First-principles data

At the RPBE//r2SCAN+rVV10 level, the reaction HfBr* + F* + SiBr4(g) → HfBr2* + SiFBr3(g) at a top Hf atom (originally bonded to 6 F) on HfF4(100) surface (lateral cell area of 1.52 nm²) (remark: not checked against measurements; a state may be metastable) shows a reaction energy of ligand uptake of 0.30 eV. According to ωB97M-V//r2SCAN+rVV10, the reaction In* + F* + HNMe2(g) → In(NMe2)* + HF(g) at a top In atom (originally bonded to 6 F) on InF3(01-12) (1.17 nm² cell) (remark: not checked against measurements) has a reaction energy of ligand uptake of 0.26 eV. According to RPBE//r2SCAN+rVV10, the reaction Hf(OCH3)* + F* + CH3OH(g) → Hf(OCH3)2* + HF(g) at a top Hf atom (originally bonded to 6 F) on amorphous HfF4 (1.39 nm² cell) (remark: not checked against measurements; one site of one small amorphous model) has a reaction energy of ligand uptake of 0.41 eV. At the HSE06-D3(BJ)//r2SCAN+rVV10 level, the reaction Al(acac)2* + F* + Hacac(g) → Al(acac)3* + HF(g) at a top Al atom (originally bonded to 5 F) on 5-fold site of α-AlF3(01-12) (lateral cell area of 1.92 nm²) (remark: not checked against measurements; a state may be metastable) shows a reaction energy of ligand uptake of 1.30 eV. According to RPBE//r2SCAN+rVV10, the reaction AlBr2* + F* + SiBr4(g) → AlBr3* + SiFBr3(g) at a top Al atom (originally bonded to 4 F and 2 O) on amorphous-state AlOF (1.39 nm² cell of a rebuilt version of the surface) (remark: not checked against measurements; a state may be metastable; one site of one small amorphous model) has a reaction energy of ligand uptake of 0.83 eV. At the r2SCAN+rVV10 level, the reaction Hf(HCOO)3* + HCOOH(g) → Hf(HCOO)4* + H* (on O) at a top Hf atom (originally bonded to 5 O) on bare amorphous HfO2 (1.19 nm² cell) (remark: not checked against measurements; a state may be metastable; one patch of a glass that a learned potential made) shows a reaction energy of ligand uptake of -1.23 eV. At the HSE06-D3(BJ)//r2SCAN+rVV10 level, the reaction Ag* + Cl* + HNMe2(g) → Ag(NMe2)* + HCl(g) at a top Ag atom (originally bonded to 4 Cl) on AgCl(100) (1.81 nm² cell) (remark: not checked against measurements; includes a rearrangement of the surface; the whole slab distorted, so it may not be the real surface) shows a reaction energy of ligand uptake of 1.65 eV. At the r2SCAN+rVV10 level, the reaction In* + F* + Ga(NMe2)3(g) → In(NMe2)* + GaF(NMe2)2(g) at a top In atom (originally bonded to 3 O and 3 F) on fluorinated In2O3(111) surface of the bixbyite phase at a F coverage of 3.4 nm⁻² (lateral cell area of 1.78 nm²) (remark: not checked against measurements) shows a reaction energy of ligand uptake of 0.06 eV. At the r2SCAN+rVV10 level, the reaction Sn* + PMe3(g) → Sn(PMe3)* at a top Sn atom (originally bonded to 6 F) on SnF4(001) surface (lateral cell area of 1.65 nm²) (remark: not checked against measurements; a state may be metastable) shows a reaction energy of ligand uptake of -2.54 eV. According to ωB97M-V//r2SCAN+rVV10, the reaction ZrCl2* + F* + HCl(g) → ZrCl3* + HF(g) at a top Zr atom (originally bonded to already come out onto the surface, 6.4 Å from its site, and has 6 F) on fluorinated (-111) facet of m-ZrO2 carrying 18.0 F per square nanometre (1.33 nm² cell of a rebuilt version of the surface) (remark: not checked against measurements; the surface has many rebuilt forms, and lower ones may exist; the surface is metastable, as it has a lower form) has a reaction energy of ligand uptake of 0.26 eV. At the HSE06-D3(BJ)//r2SCAN+rVV10 level, the reaction Mg(NMe2)* + Cl* + HNMe2(g) → Mg(NMe2)2* + HCl(g) at a top Mg atom (originally bonded to 5 Cl) on MgCl2(10-14) surface (lateral cell area of 1.56 nm²) (remark: not checked against measurements) shows a reaction energy of ligand uptake of 1.31 eV. At the r2SCAN+rVV10 level, the reaction Ga* + H(Me2amd)(g) → Ga(Me2amd)* + H* (on O) (Me2amd = N,N'-dimethylacetamidinate) at a top Ga atom (originally bonded to 3 O) on bare β-Ga2O3(010) (1.37 nm² cell) (remark: not checked against measurements; the surface is metastable, as it has a lower form) shows a reaction energy of ligand uptake of -3.75 eV.